According to GAM, PtCoO2 (space group R-3m) (+1.5% shear strain between [0001] and [11-20]) has a density of states within about 0.2 eV of the Fermi level of 0.272 states/eV per atom, a mean Fermi velocity of 3.912 10⁵ m/s, an energy relative to the unstrained cell of 0.532 meV/atom and a shear stress of 1.094 GPa.
According to GGA-PBEsol, ZrCaSb (space group P4/nmm, no. 129) (remark: doubtful) has a Drude plasma energy (along c) of 0.740 eV and a resistivity times mean free path, ρλ (along c) of 444.2 10⁻¹⁶ Ω m².
According to HISS+SOC, SrNiSeO6 (space group P312) has a calculated band gap of 4.06 eV.
According to MACE-MPA-0 (machine-learned potential), AlMoTi₂C₂ (space group P3m1, no. 156) has a bulk modulus of 171 GPa.
At the vdW-DF-C09 level, Pb₃V₂NbMg₆ (space group C2/m, no. 12) (cell parameters taken from Mg₆Ti₂NbPb₃) shows a net magnetic moment of 0.39 μB per atom.
According to GGA-PBEsol, InZnPtBa (space group R3m, no. 160) (under uniaxial strain of +0.75% in the [0001] direction) has a calculated band gap of 0.00 eV.
According to GGA-PBEsol, AlRuBiLaO₆ (space group R3, no. 146) has a volume of 11.5 Å³ per atom.
According to GGA-PBEsol, ZnGaInO₄ (space group R3m, no. 160) (external pressure of 10 GPa) (remark: without LO-TO splitting) has a highest zone-center phonon frequency of 677 cm⁻¹.